{"compound": "gas-phase dissociative electron attachment e⁻ + BMe2Et → BMeEt⁻ + CH3", "method": "r2SCAN-D4//ωB97X-D3(BJ)", "remark": "not checked against measurements", "thermochemical threshold energy at 0 K [eV]": 4.11}
{"compound": "loss of F⁻ on electron attachment to an isolated CH3CF=CH2 molecule to leave neutral CH3CCH2", "system": "parent molecule: 2-fluoropropene", "method": "ωB97M-V//ωB97X-D3(BJ)", "remark": "not checked against measurements", "thermochemical threshold energy at 0 K [eV]": 2.04}
{"compound": "the gas-phase ion-pair formation e⁻ + CF3CF2CH3 → C2F5⁻ + CH3⁺ + e⁻", "system": "parent molecule: 1,1,1,2,2-pentafluoropropane", "method": "CCSD(T)//ωB97X-D3(BJ)", "remark": "not checked against measurements", "thermochemical threshold energy at 0 K [eV]": 12.16}
{"compound": "gas-phase dissociative electron attachment e⁻ + InMe2(SiH3) → InMe2 + SiH3⁻", "method": "B2GP-PLYP-D3(BJ)//ωB97X-D3(BJ)", "remark": "not checked against measurements", "thermochemical threshold energy at 0 K [eV]": 1.41}
{"compound": "gas-phase dissociative electron attachment e⁻ + Si(OMe)3(OEt) → Si(OMe)2(OEt) + OCH3⁻", "method": "B2GP-PLYP-D3(BJ)//ωB97X-D3(BJ)", "remark": "not checked against measurements", "thermochemical threshold energy at 0 K [eV]": 3.82}
{"compound": "gas-phase dissociative electron attachment e⁻ + Si(CH2Ph)(OMe)3 → Si(CH2Ph)(OMe)2⁻ + OCH3", "method": "B2GP-PLYP-D3(BJ)//ωB97X-D3(BJ)", "remark": "not checked against measurements", "thermochemical threshold energy at 0 K [eV]": 3.89}
{"compound": "gas-phase ion-pair formation e⁻ + InMe(SH) → InMe⁺ + SH⁻ + e⁻", "method": "ωB97M-V//ωB97X-D3(BJ)", "remark": "not checked against measurements", "thermochemical threshold energy at 0 K [eV]": 6.97}
{"compound": "gas-phase dissociative electron attachment e⁻ + Hf(vinyl)Cl3 → HfCl3⁻ + C2H3", "method": "B2GP-PLYP-D3(BJ)//ωB97X-D3(BJ)", "remark": "not checked against measurements", "thermochemical threshold energy at 0 K [eV]": 2.47}
{"compound": "electron-impact fragmentation of CH3Cl gas into the cation CH3⁺ and the atomic anion Cl⁻", "method": "PBE0-D3(BJ)//ωB97X-D3(BJ)", "remark": "not checked against measurements", "thermochemical threshold energy at 0 K [eV]": 10.01}
{"compound": "gas-phase dissociative ionization e⁻ + HfCp(NMe2)2 → HfCp(NMe2)⁺ (rearranged) + NMe2 + 2 e⁻", "method": "B2GP-PLYP-D3(BJ)//ωB97X-D3(BJ)", "remark": "not checked against measurements", "thermochemical threshold energy at 0 K [eV]": 9.44}
{"compound": "the gas-phase dissociative electron attachment e⁻ + ZnCl(OH) → Zn(OH)⁻ + Cl", "method": "CCSD(T)//ωB97X-D3(BJ)", "remark": "not checked against measurements", "thermochemical threshold energy at 0 K [eV]": 2.99}
{"compound": "the gas-phase dissociative electron attachment e⁻ + CH2=CMeCOOMe → CH3C(CH2)C(O)OCH2 + H⁻", "system": "parent molecule: methyl methacrylate", "method": "CCSD(T)//ωB97X-D3(BJ)", "remark": "not checked against measurements; a structure keeps a stray imaginary mode", "thermochemical threshold energy at 0 K [eV]": 3.49}
{"compound": "gas-phase dissociative ionization e⁻ + SiMe3(acac) → SiMe3⁺ + acac + 2 e⁻", "system": "acac: acetylacetonato", "method": "ωB97M-V//ωB97X-D3(BJ)", "remark": "not checked against measurements", "thermochemical threshold energy at 0 K [eV]": 10.33}
{"compound": "electron-attachment-induced fragmentation of vapor-phase ReO3Br into ReO3⁻ and neutral Br", "method": "r2SCAN-D4//ωB97X-D3(BJ)", "remark": "not checked against measurements", "thermochemical threshold energy at 0 K [eV]": 0.58}
{"compound": "appearance of O⁺ from gaseous TeOF2 under electron impact (co-products: TeF2 + 2 e⁻)", "method": "ωB97M-V//ωB97X-D3(BJ)", "remark": "not checked against measurements", "thermochemical threshold energy at 0 K [eV]": 17.99}
{"compound": "gas-phase dissociative electron attachment e⁻ + SnMeCl2 → SnCl2 + CH3⁻", "method": "PBE0-D3(BJ)//ωB97X-D3(BJ)", "remark": "not checked against measurements", "thermochemical threshold energy at 0 K [eV]": 1.06}
{"compound": "appearance of O⁺ from gaseous COF2 under electron impact (co-products: CF2 + 2 e⁻)", "method": "r2SCAN-D4//ωB97X-D3(BJ)", "remark": "not checked against measurements", "thermochemical threshold energy at 0 K [eV]": 20.67}
{"compound": "gas-phase dissociative ionization e⁻ + SiMe3(acac) → SiMe2(acac) + CH3⁺ + 2 e⁻", "system": "acac: acetylacetonato", "method": "ωB97M-V//ωB97X-D3(BJ)", "remark": "not checked against measurements", "thermochemical threshold energy at 0 K [eV]": 11.60}
{"compound": "gas-phase dissociative attachment (e + Ru(CO)2(PH3) → PH3 + Ru(CO)2⁻)", "method": "PBE0-D3(BJ)//ωB97X-D3(BJ)", "remark": "not checked against measurements", "thermochemical threshold energy at 0 K [eV]": 0.09}
{"compound": "electron-impact fragmentation of SiH2Cl2 gas into the cation SiH2Cl⁺ and the atomic anion Cl⁻", "method": "r2SCAN-D4//ωB97X-D3(BJ)", "remark": "not checked against measurements", "thermochemical threshold energy at 0 K [eV]": 9.08}
{"compound": "gas-phase dissociative ionization e⁻ + GeH2Me → GeHMe⁺ + H + 2 e⁻", "method": "ωB97M-V//ωB97X-D3(BJ)", "remark": "not checked against measurements", "thermochemical threshold energy at 0 K [eV]": 10.65}
{"compound": "the gas-phase dissociative ionization e⁻ + RuHF → RuF⁺ + H + 2 e⁻", "method": "r2SCAN-D4//ωB97X-D3(BJ)", "remark": "not checked against measurements; a ground state's spin is unsure", "thermochemical threshold energy at 0 K [eV]": 11.02}
{"compound": "reaction In(SiH3)2(g) + e⁻ → In(SiH3)⁺(g) + SiH3⁻(g) + e⁻", "method": "PBE0-D3(BJ)//ωB97X-D3(BJ)", "remark": "not checked against measurements", "thermochemical threshold energy at 0 K [eV]": 7.08}
{"compound": "electron-impact fragmentation of RuF(CO) gas into the cation Ru(CO)⁺ and the atomic anion F⁻", "method": "B2GP-PLYP-D3(BJ)//ωB97X-D3(BJ)", "remark": "not checked against measurements", "thermochemical threshold energy at 0 K [eV]": 8.54}